DFT results

formula  case  functional  remark  result
B4 ZnO  migration of the Al$_\text{Zn}$–Vac$_\text{Zn}$ pair, path: the lowest for long-range travel within one plane, charge -1  HSE06  a rival form or path lies close; not checked against measurements  migration volume (positive if pressure raises the barrier) -5.0 Å³; slope of the migration barrier with tensile biaxial strain in the (001) plane 84 meV/%; slope of the migration barrier with tensile strain under uniaxial stress along [100] (minimum over orientations) -33 meV/%; slope of the migration barrier with tensile strain under uniaxial stress along [100] (maximum over orientations) 84 meV/%
anatase (TiO$_{2}$)  Cl diffusing interstitially, path: the lowest for long-range travel within one plane, charge +1  r2SCAN  a rival form or path lies close; not checked against measurements  migration volume (positive if pressure raises the barrier) 4.7 Å³; slope of the migration barrier with tensile biaxial strain in the (001) plane 16 meV/%; slope of the migration barrier with tensile strain under uniaxial stress along [100] (minimum over orientations) -134 meV/%; slope of the migration barrier with tensile strain under uniaxial stress along [100] (maximum over orientations) 147 meV/%
body-centered cubic Mo  migration of the Ti$_\text{Mo}$–Vac$_\text{Mo}$ pair, path: the lowest for long-range travel  RPBE  a rival form or path lies close; the same calculation in PBEsol missed its lab check  migration volume (positive if pressure raises the barrier) 0.6 Å³; slope of the migration barrier with tensile biaxial strain in the (110) plane (minimum over orientations) -54 meV/%; slope of the migration barrier with tensile biaxial strain in the (110) plane (maximum over orientations) 32 meV/%; slope of the migration barrier with tensile strain under uniaxial stress along [100] (minimum over orientations) -6 meV/%; slope of the migration barrier with tensile strain under uniaxial stress along [100] (maximum over orientations) -1 meV/%
4H-SiC  O diffusing interstitially, path: the lowest for long-range travel within one plane, charge 0  r2SCAN  a rival form or path lies close; not checked against measurements  migration volume (positive if pressure raises the barrier) 0.5 Å³; slope of the migration barrier with tensile biaxial strain in the (001) plane -313 meV/%; slope of the migration barrier with tensile strain under uniaxial stress along [100] (minimum over orientations) -152 meV/%; slope of the migration barrier with tensile strain under uniaxial stress along [100] (maximum over orientations) -112 meV/%